Compound & Case & Theory & Remark & Result \\
\hline
amorphous InGaZnO4 of low density (5.24 g/cm³) & O atom (bonded to 4 Zn at 1.88 to 2.06 Å), defect-free, quenched sample 5 & HSE06 on r2SCAN geometries & such values missed their lab check; a learned potential made the glass & C_Q(¹⁷O) 1.13 MHz \\
amorphous indium gallium zinc oxide with an atomic ratio of In:Ga:Zn = 4:2:3 & O atom (bonded to 2 In, 1 Ga and 1 Zn; 3.75 Å from the defect) at interstitial H (charge -1; as H on metal; nearest metals In at 1.8 Å, Zn at 1.8 Å, Ga at 2.8 Å, In at 2.9 Å and Zn at 3.0 Å) & HSE06 on r2SCAN geometries & such values missed their lab check; a learned potential made the glass; usually not the lowest form at this charge & C_Q(¹⁷O) 2.42 MHz \\
amorphous In-Ga-Zn oxide (In:Ga:Zn = 3:1:2) & O atom (bonded to 2 In and 1 Zn; 2.82 Å from the defect) at interstitial H (charge -1; as H on metal; nearest metals In at 1.7 Å, Ga at 2.9 Å, In at 3.0 Å, In at 3.4 Å and In at 3.4 Å) & HSE06 on r2SCAN geometries & such values missed their lab check; a learned potential made the glass; usually not the lowest form at this charge & C_Q(¹⁷O) 3.77 MHz \\
amorphous indium gallium zinc oxide with an atomic ratio of In:Ga:Zn = 1:1:4 & O atom (bonded to 1 In and 3 Zn; 2.98 Å from the defect) at an O vacancy holding two H (charge +2; as one H on metal and a hydroxyl; the missing O was bonded to 4 Zn; nearest metals Zn at 2.0 Å, Zn at 2.3 Å, Zn at 2.3 Å, Zn at 2.3 Å and Zn at 3.5 Å) & r2SCAN & such values missed their lab check; a learned potential made the glass & C_Q(¹⁷O) 2.68 MHz; η (EFG) 0.45 \\
amorphous In-Ga-Zn oxide (In:Ga:Zn = 2:3:1) & O atom (bonded to 3 Ga; 2.77 Å from the defect) at an O vacancy (charge 0; the missing O was bonded to 1 In and 2 Ga; nearest metals Ga at 1.5 Å, Ga at 1.5 Å, In at 2.3 Å, Ga at 2.7 Å and Ga at 3.5 Å) & r2SCAN & such values missed their lab check; a learned potential made the glass & C_Q(¹⁷O) 5.27 MHz; η (EFG) 0.06 \\
a-In2O3 & O atom (bonded to 4 In; 2.54 Å from the defect) at an O vacancy (charge 0; the missing O was bonded to 4 In; nearest metals In at 1.6 Å, In at 1.8 Å, In at 2.2 Å, In at 2.5 Å and In at 3.6 Å) & LAK on r2SCAN geometries & such values missed their lab check; a learned potential made the glass & C_Q(¹⁷O) 2.29 MHz \\
amorphous indium gallium zinc oxide with an atomic ratio of In:Ga:Zn = 2:1:1 & O atom (bonded to 1 In, 1 Ga and 1 Zn; 2.69 Å from the defect) at an O vacancy (charge 0; the missing O was bonded to 1 In and 2 Ga; nearest metals In at 1.5 Å, Ga at 1.7 Å, Ga at 2.8 Å, Zn at 3.2 Å and Zn at 3.3 Å) & HSE06 on r2SCAN geometries & such values missed their lab check; a learned potential made the glass & C_Q(¹⁷O) -2.94 MHz \\
Ga-Zn-O in the amorphous phase (Ga:Zn at. ratio 2:1) & O atom (bonded to 2 Ga and 1 Zn; 2.68 Å from the defect) at an O vacancy (charge +2; the missing O was bonded to 3 Ga; nearest metals Ga at 2.4 Å, Ga at 2.5 Å, Ga at 2.6 Å, Ga at 2.8 Å and Zn at 3.0 Å) & r2SCAN & such values missed their lab check; a learned potential made the glass; includes a lasting rearrangement of the glass & C_Q(¹⁷O) 5.60 MHz; η (EFG) 0.71 \\